Simulation summary

- gaseous LaCl3(py), name: trichloro(pyridine)lanthanum: binary-encounter-Bethe (BEB) theory on Hartree-Fock orbitals with an ωB97M-V threshold (remark: not checked against measurements) total ionisation cross section σ_ion for 12 eV electrons 0.848 Å², total ionisation cross section σ_ion for 15 eV electrons 4.46 Å², total ionisation cross section σ_ion for 20 eV electrons 10.1 Å², total ionisation cross section σ_ion for 30 eV electrons 17.8 Å², total ionisation cross section σ_ion for 50 eV electrons 24.5 Å², total ionisation cross section σ_ion for 70 eV electrons 25.8 Å²
- gaseous HfCl3(O2CH), name: trichloro(formato)hafnium: binary-encounter-Bethe (BEB) theory on G0W0 levels//ωB97X-D3(BJ) (remark: not checked against measurements) total ionisation cross section σ_ion for 12 eV electrons 0.0409 Å², total ionisation cross section σ_ion for 15 eV electrons 2.05 Å², total ionisation cross section σ_ion for 20 eV electrons 6.22 Å², total ionisation cross section σ_ion for 30 eV electrons 12.1 Å², total ionisation cross section σ_ion for 50 eV electrons 17.1 Å², total ionisation cross section σ_ion for 70 eV electrons 18.3 Å²
- gaseous AlMe2(OSiH3), name: dimethyl(siloxo)aluminium: binary-encounter-Bethe (BEB) theory on G0W0 levels//ωB97X-D3(BJ) (remark: not checked against measurements) total ionisation cross section σ_ion for 12 eV electrons 0.312 Å², total ionisation cross section σ_ion for 15 eV electrons 1.92 Å², total ionisation cross section σ_ion for 20 eV electrons 5.67 Å², total ionisation cross section σ_ion for 30 eV electrons 10.8 Å², total ionisation cross section σ_ion for 50 eV electrons 14.6 Å², total ionisation cross section σ_ion for 70 eV electrons 15.2 Å²
- gaseous AlCl2(OEt), name: dichloro(ethoxo)aluminium: binary-encounter-Bethe (BEB) theory on Hartree-Fock orbitals with an ωB97M-V threshold (remark: not checked against measurements) total ionisation cross section σ_ion for 12 eV electrons 0.0963 Å², total ionisation cross section σ_ion for 15 eV electrons 1.23 Å²